Si₃N₄ (P6₃/m, no. 176), isostructural with β-Si₃N₄, [10-11] tensile strain under uniaxial stress conditions by r²SCAN -> volumetric strain at a tensile strain of 26.2% 14.7 %, volumetric strain at a tensile strain of 27.5% 16.5 %
Rh (Fm-3m, no. 225), strained along the (100) plane normal, no lateral cell relaxation by r²SCAN (remark: run without spin, though a magnetic state lies lower at the highest stress; past the first instability in r2SCAN) -> volumetric strain at a tensile strain of 30% 30.0 %
GaAs (gallium arsenide) (F-43m, no. 216), ordered alloy with silicon at a site fraction x = 1/8 on the gallium sublattice, charge-neutral Ga₇SiAs₈ cell with F-43m symmetry, under [111] uniaxial tensile stress, remaining stresses zero by r²SCAN -> volumetric strain at a tensile strain of 1% 0.4 %, volumetric strain at a tensile strain of 2.5% 1.2 %, volumetric strain at a tensile strain of 5% 2.6 %, volumetric strain at a tensile strain of 7.5% 4.4 %, volumetric strain at a tensile strain of 10% 6.2 %, volumetric strain at a tensile strain of 12.5% 8.1 %
LiNbO3 (R3c), LiNbO3-type structure, in shear on (01-12) along [01-1-1], other stresses relaxed by r²SCAN -> relative volume change at 15.8% shear strain 1.8 %, relative volume change at 16.6% shear strain 2.1 %
CoSi₂ (cobalt silicide) (Fm-3m, no. 225), fluorite lattice, stretched by the same strain in all directions in the (110) plane, thickness free to change by r²SCAN (remark: past the first instability in r2SCAN) -> volumetric strain under a biaxial strain of 14% 9.3 %, volumetric strain under a biaxial strain of 14.5% 8.6 %, volumetric strain under a biaxial strain of 15% 7.9 %, volumetric strain under a biaxial strain of 16% 6.4 %
AlN (P63mc), ordered alloy with Ga on 1 of 6 Al sites, wurtzite structure, neutral Al5GaN6 cell of symmetry P31m, in tension along [0001], other stresses relaxed by r²SCAN -> volumetric strain at a tensile strain of 1% 0.6 %, volumetric strain at a tensile strain of 2.5% 1.6 %, volumetric strain at a tensile strain of 5% 3.4 %, volumetric strain at a tensile strain of 7.5% 5.3 %, volumetric strain at a tensile strain of 10% 7.4 %, volumetric strain at a tensile strain of 12.5% 9.7 %
Cu (Fm-3m, no. 225), (111)[11-2] shear test under a steady hydrostatic tensile preload of 2 GPa, otherwise free to deform, stress and strain zeroed after preloading by r²SCAN -> relative volume change at 1.4% shear strain 0.0 %, relative volume change at 3.5% shear strain 0.0 %, relative volume change at 7% shear strain 0.1 %, relative volume change at 10.5% shear strain 0.2 %, relative volume change at 11.4% shear strain 0.2 %, relative volume change at 12.2% shear strain 0.3 %
GaN (gallium nitride) (P6₃mc, no. 186), wurtzite-type, pure shear stress on (0001) along [1-100] added to a fixed isotropic tension of 2 GPa, cell otherwise relaxed, stress and strain taken from the prestressed state by r²SCAN -> relative volume change at 35.9% shear strain -3.0 %
MoSi2 (I4/mmm), C11b structure, under a constant hydrostatic pressure of 8 GPa, in tension along [100], other stresses relaxed, stress and strain counted from the hydrostatic state by r²SCAN (remark: past the first instability in r2SCAN) -> volumetric strain at a tensile strain of 15% 8.8 %, volumetric strain at a tensile strain of 16% 9.2 %, volumetric strain at a tensile strain of 17.5% 9.2 %, volumetric strain at a tensile strain of 20% 8.0 %
Ru (P6₃/mmc, no. 194), triaxial tension, σ_1 = σ_2 = σ_3 by r²SCAN (remark: past the first instability in r2SCAN) -> engineering volume strain ε_V at a direction-averaged linear strain of 10% 33.1 %, engineering volume strain ε_V at a direction-averaged linear strain of 12% 40.5 %, engineering volume strain ε_V at a direction-averaged linear strain of 14% 48.1 %, engineering volume strain ε_V at a direction-averaged linear strain of 16% 56.0 %, engineering volume strain ε_V at a direction-averaged linear strain of 18% 64.1 %
C (P63/mmc), graphitic structure, in tension along [10-10], other stresses relaxed by r²SCAN+rVV10 -> volumetric strain at a tensile strain of 1% 0.8 %, volumetric strain at a tensile strain of 2.5% 2.4 %, volumetric strain at a tensile strain of 5% 4.7 %, volumetric strain at a tensile strain of 7.5% 7.3 %, volumetric strain at a tensile strain of 10% 9.7 %, volumetric strain at a tensile strain of 12.5% 12.2 %
TiSi₂ (titanium silicide) (Fddd, no. 70), C54-type, b < a < c setting, uniaxial deformation normal to the (001) plane, zero transverse strain by r²SCAN -> volumetric strain at a tensile strain of 1.2% 1.2 %, volumetric strain at a tensile strain of 3% 3.0 %, volumetric strain at a tensile strain of 6% 6.0 %, volumetric strain at a tensile strain of 9% 9.0 %
PtAl₂ intermetallic (Fm-3m, no. 225), fluorite structure, (001)[100] shear, other stress components relaxed by r²SCAN (remark: past the first instability in r2SCAN) -> relative volume change at 9.6% shear strain -0.3 %, relative volume change at 10.5% shear strain -0.4 %, relative volume change at 14% shear strain -1.1 %
TiN (titanium nitride) (Fm-3m, no. 225), [221] tensile deformation with full transverse and shear relaxation by r²SCAN -> volumetric strain at a tensile strain of 1% 0.5 %, volumetric strain at a tensile strain of 2.5% 1.3 %, volumetric strain at a tensile strain of 5% 2.7 %, volumetric strain at a tensile strain of 7.5% 4.1 %, volumetric strain at a tensile strain of 10% 5.6 %, volumetric strain at a tensile strain of 12.5% 7.0 %
Al₂O₃ (aluminum oxide) (R-3c, no. 167), corundum-type, uniaxial strain ⊥ (0001), laterally clamped by r²SCAN -> volumetric strain at a tensile strain of 1.2% 1.2 %, volumetric strain at a tensile strain of 3% 3.0 %, volumetric strain at a tensile strain of 6% 6.0 %, volumetric strain at a tensile strain of 9% 9.0 %, volumetric strain at a tensile strain of 12% 12.0 %
SiO₂ (P3₁21, no. 152), α-quartz form, balanced biaxial tensile strain parallel to (0001), with Poisson relaxation along the normal by r²SCAN -> volumetric strain under a biaxial strain of 0.8% 1.4 %, volumetric strain under a biaxial strain of 2% 3.5 %, volumetric strain under a biaxial strain of 4% 7.3 %, volumetric strain under a biaxial strain of 5% 9.2 %, volumetric strain under a biaxial strain of 5.5% 10.1 %, volumetric strain under a biaxial strain of 6% 10.8 %
Al (Fm-3m, no. 225), fully relaxed (110)[001] shear deformation by r²SCAN (remark: past the first instability in r2SCAN) -> relative volume change at 21% shear strain 4.6 %, relative volume change at 24.5% shear strain 6.2 %, relative volume change at 28% shear strain 8.0 %, relative volume change at 31.5% shear strain 9.8 %, relative volume change at 35% shear strain 11.9 %
Ta (Im-3m, no. 229), fully relaxed (112)[11-1] shear deformation by r²SCAN -> relative volume change at 28% shear strain 2.5 %, relative volume change at 31.5% shear strain 3.0 %, relative volume change at 35% shear strain 3.6 %, relative volume change at 38.5% shear strain 4.3 %, relative volume change at 42% shear strain 4.9 %, relative volume change at 45.5% shear strain 5.5 %
NiAl (Pm-3m), under a constant hydrostatic pressure of 4 GPa, in tension along [111], other stresses relaxed, stress and strain counted from the hydrostatic state by r²SCAN -> volumetric strain at a tensile strain of 1% 0.6 %, volumetric strain at a tensile strain of 2.5% 1.4 %, volumetric strain at a tensile strain of 5% 2.9 %, volumetric strain at a tensile strain of 7.5% 4.3 %, volumetric strain at a tensile strain of 10% 5.7 %, volumetric strain at a tensile strain of 12.5% 7.0 %
HfO₂ (hafnium oxide) (P2₁/c, no. 14), monoclinic baddeleyite phase, a < b < c, β = 100°, [001] tension, all other stress components relaxed by r²SCAN -> volumetric strain at a tensile strain of 1% 0.6 %, volumetric strain at a tensile strain of 2.5% 1.3 %, volumetric strain at a tensile strain of 5% 2.5 %, volumetric strain at a tensile strain of 6.2% 3.2 %, volumetric strain at a tensile strain of 7.2% 3.8 %, volumetric strain at a tensile strain of 7.5% 3.9 %
Pt (Fm-3m, no. 225), fully relaxed (111)[1-10] shear deformation by r²SCAN (remark: a lower, probably false magnetic state was set aside) -> relative volume change at 1.4% shear strain 0.0 %, relative volume change at 2.4% shear strain 0.0 %, relative volume change at 3% shear strain 0.0 %, relative volume change at 3.5% shear strain 0.1 %, relative volume change at 4.4% shear strain 0.1 %, relative volume change at 5.2% shear strain 0.1 %
Ir (Fm-3m), in tension along [221], other stresses relaxed by r²SCAN -> volumetric strain at a tensile strain of 1% 0.6 %, volumetric strain at a tensile strain of 2.5% 1.4 %, volumetric strain at a tensile strain of 5% 2.9 %
NiSi (nickel silicide) (Pnma, no. 62), MnP-type cell with c > a > b, [001] shear loading on (010), otherwise stress-free by r²SCAN -> relative volume change at 12.2% shear strain 1.3 %, relative volume change at 14% shear strain 1.8 %
LiTaO₃ (lithium tantalum oxide) (R3c, no. 161), LiNbO₃-type phase, stretched in the [10-10] direction under uniaxial stress conditions by r²SCAN -> volumetric strain at a tensile strain of 1% 0.6 %, volumetric strain at a tensile strain of 2.5% 1.6 %, volumetric strain at a tensile strain of 5% 3.3 %, volumetric strain at a tensile strain of 7.5% 5.0 %, volumetric strain at a tensile strain of 8.8% 6.0 %, volumetric strain at a tensile strain of 9.5% 6.8 %
SiC (F-43m), in tension along [110], other stresses relaxed by r²SCAN -> volumetric strain at a tensile strain of 30% 15.5 %, volumetric strain at a tensile strain of 32.5% 15.9 %, volumetric strain at a tensile strain of 35% 16.5 %, volumetric strain at a tensile strain of 37.5% 17.3 %
Si (Fd-3m, no. 227), [210] tensile deformation with full transverse and shear relaxation by r²SCAN -> volumetric strain at a tensile strain of 15% 7.7 %, volumetric strain at a tensile strain of 17.5% 8.6 %, volumetric strain at a tensile strain of 20% 9.1 %, volumetric strain at a tensile strain of 22.5% 8.5 %, volumetric strain at a tensile strain of 25% 7.7 %
Ge (Fd-3m, no. 227), fully relaxed (111)[11-2] shear deformation by r²SCAN -> relative volume change at 21% shear strain -0.7 %, relative volume change at 24.5% shear strain -1.0 %, relative volume change at 28% shear strain -1.5 %, relative volume change at 31.5% shear strain -2.1 %, relative volume change at 35% shear strain -2.7 %, relative volume change at 38.5% shear strain -3.5 %
RuAl intermetallic (Pm-3m, no. 221), strained along the (100) plane normal, no lateral cell relaxation by r²SCAN (remark: run without spin, though a magnetic state lies lower at the highest stress; past the first instability in r2SCAN) -> volumetric strain at a tensile strain of 18% 18.0 %, volumetric strain at a tensile strain of 21% 21.0 %, volumetric strain at a tensile strain of 24% 24.0 %, volumetric strain at a tensile strain of 27% 27.0 %, volumetric strain at a tensile strain of 30% 30.0 %
RuSi (Pm-3m), in tension along [100], other stresses relaxed by r²SCAN -> volumetric strain at a tensile strain of 1% 0.6 %, volumetric strain at a tensile strain of 2.5% 1.4 %, volumetric strain at a tensile strain of 5% 2.9 %, volumetric strain at a tensile strain of 7.5% 4.1 %
TaN (Fm-3m), in tension along [111], other stresses relaxed by r²SCAN (remark: in r2SCAN the structure is unstable, or nearly so, even before it's strained) -> volumetric strain at a tensile strain of 15% 2.5 %, volumetric strain at a tensile strain of 17.5% 3.4 %, volumetric strain at a tensile strain of 20% 4.5 %, volumetric strain at a tensile strain of 22.5% 5.8 %, volumetric strain at a tensile strain of 25% 7.3 %, volumetric strain at a tensile strain of 27.5% 8.9 %
W (Im-3m, no. 229), (112)[-1-11] shear at a constant hydrostatic pressure of 8 GPa, other stress components relaxed, stress and strain relative to the hydrostatic state by r²SCAN -> relative volume change at 1.4% shear strain 0.0 %, relative volume change at 3.5% shear strain 0.0 %, relative volume change at 7% shear strain 0.2 %, relative volume change at 10.5% shear strain 0.4 %, relative volume change at 14% shear strain 0.7 %, relative volume change at 17.5% shear strain 1.0 %
InP (indium phosphide) (F-43m, no. 216), [111] tensile deformation with full transverse and shear relaxation by r²SCAN -> volumetric strain at a tensile strain of 15% 10.4 %, volumetric strain at a tensile strain of 16.4% 11.8 %, volumetric strain at a tensile strain of 17.5% 12.9 %, volumetric strain at a tensile strain of 18.8% 14.3 %, volumetric strain at a tensile strain of 20% 15.7 %